First-principles data

formula; space group; method; result
Zn3Ag4La2; Fmmm, orthorhombic; DFT-r2SCAN; "unscreened plasma energy of free electrons 3.92 eV; least unscreened plasma energy over polarisations 3.60 eV; lowest plasmon 11.42 eV; plasmonic quality −ε1/ε2 at 633 nm 0.41; sunlight absorbed by an opaque piece 36 %; daylight through a 10 nm film 27 %"
AgAl2O2(PO4); C2/c; r2SCAN + spin-orbit coupling; "valence spin splitting 0.00 meV; valence spin splitting coefficient α 0.00 eV Å; conduction spin splitting 0.00 meV; conduction spin splitting coefficient α 0.00 eV Å"
C6H4Cl2N2Ni; Pnma, orthorhombic; r2SCAN+rVV10; calculated least direct gap 2.60 eV
TiCrPdO6; P42nm, tetragonal; r2SCAN shifted to the HSE06 gap; "calculated onset above band gap 0.01 eV; onset of direct absorption at 10 per μm 2.00 eV; direct absorption at 589 nm 13 per μm; efficiency of an ideal solar cell 0.5 μm thick by direct absorption 23.7 %"